Calculated properties

With PET-OMat-S (machine-learned potential), we obtain for the scandium indium nitride Sc4In3N7 in No. 8 an atomic volume of 12.2 A^3/atom.

With PET-MAD-S 1.6 (machine-learned potential), we obtain for Pt2IrNiSi4 in Pm (+1.5% uniaxial strain along [001]) an atomic volume of 14.2 A^3/atom.

Calculations on the lithium neodymium silver antimonide LiNd2AgSb4 in No. 115 with PET-OMat-S (machine-learned potential) (remark: without LO-TO splitting) yield a highest-frequency Γ mode without LO–TO splitting of 321 1/cm.

With DFT-PBE, we obtain for Co2C in Pnnm (+3.6% biaxial strain in the (001) plane) a density of states within about 0.2 eV of the Fermi energy of 1.069 states/eV per atom, a strain energy per atom of 26.98 meV per atom and a mean in-plane stress σ∥ (positive = tensile) of 12.13 GPa.

Calculations on Pt2PdNiGe4 in Pm (-4.5% uniaxial strain along [001]) with DFT-PBEsol yield a longest Ge bond length in the first coordination shell of 2.921 angstrom and a mean lateral strain ε_lat of 1.660 %.

With DFT (LDA), we obtain for Heusler FeCo2Ge a magnetic moment per atom of 1.22 μ_B/atom. In the lab, it shows a saturation moment per atom of 1.48 μB (Heusler).

Calculations on Pb4SnS3Te2 in No. 107 with SevenNet-l3i5 (machine-learned potential) yield a formation energy of -0.42 eV/atom.

With DFT (LDA), we obtain for InGaN2 in P3m1 (remark: without LO-TO splitting) a highest-frequency Γ mode without LO–TO splitting of 668 1/cm.

With DFT-PBEsol, we obtain for the magnesium cadmium zinc oxide MgCdZnO3 in No. 8 (+1.5% shear strain between [010] and [001]) a strain energy per atom of 0.481 meV per atom and a tangential stress of 0.780 GPa.

Calculations on the scandium yttrium nitride ScYN2 in No. 156 with DFT-PBE yield a bulk modulus K of 128 GPa.

Calculations on L12 Fe3Pd in No. 221 with DFT-PBEsol yield a second-order elastic constant C44 of 77.49 GPa, a highest spin moment of any atom of 2.665 μB and a νH of 0.399.

With PET-OMat-S (machine-learned potential), we obtain for FeB-type LaSi in Pnma a formation energy of -0.75 eV/atom. When it is measured, the formation enthalpy is -130 kJ/mol (298 K).

With DFT-PBE, we obtain for the iron cobalt boride FeCoB2 in No. 26 a lattice parameter a of 3.007 angstrom, a lattice parameter b of 3.947 angstrom, a c-axis lattice parameter of 5.291 angstrom, a calculated density of 7.213 g cm⁻³, a mean nearest-neighbour (NN) spacing of 1.960 angstrom and a minimum first-shell distance around Co of 2.091 angstrom.

With HSE06@PBE, we obtain for w-aluminum nitride (-1.6% uniaxial strain along [11-20]) a calculated bandgap energy of 5.66 eV. Experimentally, unstrained AlN (2H, P63mc) has a band gap of 6.2 eV (direct).

Calculations on ordered Sn0.5Ge0.5Te in No. 166 with DFT-PBE yield a formation energy of -0.17 eV/atom.

With DFT-PBEsol, we obtain for ordered Si0.5Ge0.5 in No. 8 (+1.5% uniaxial strain along [100]) a strain energy per atom of 2.000 meV per atom and a uniaxial tensile stress (negative in compression) of 1.961 GPa.